DFT results

dried amorphous SiO2, with strained, exposed Si and 1.4 free OH per nm², C atom (bonded to H, 2 C and Hf; one of 8 alike) of intact adsorbed Hf(MeCp)2Me(OMe), coverage 0.69 per nm² by PBEsol ΔSCF on r2SCAN+rVV10 geometries (remark: not checked against measurements; one small patch, and a learned potential made the glass; the surface is metastable, as it has a lower form) -> core-level C 1s binding-energy shift (relative to C bonded to H, 2 C and Hf in gaseous Hf(MeCp)2Me(OMe), a mean over 8 such atoms) -0.11 eV
amorphous HfO2 with 6.7 OH groups/nm², C atom (in C12H33HfN4; bonded to 2 H, N and C; C-N 1.45 Å, C-C 1.52 Å; one of 3 alike) of reacted Hf(NEtMe)4 (turned into C12H33HfN4 (with H from the slab, on O)), adsorbate coverage of 0.42 per nm² by HSE06 ΔSCF on r2SCAN+rVV10 geometries (remark: not checked against measurements; one small patch, and a learned potential made the glass; other products may be lower) -> C 1s XPS peak shift in binding energy, referenced to C with bonds to 2 H, N and C in Hf(NEtMe)4 vapour -0.90 eV
amorphous Al2O3 with 7.2 OH per nm², C atom (bonded to 3 H and C; one of 8 alike) of intact adsorbed Hf(NEt2)4, coverage 0.45 per nm² by HSE06 ΔSCF on r2SCAN+rVV10 geometries (remark: not checked against measurements; one small patch, and a learned potential made the glass; the surface is metastable, as it has a lower form; at best metastable, as a reacted form is lower) -> core-level C 1s binding-energy shift (relative to C bonded to 3 H and C in gaseous Hf(NEt2)4) -0.91 eV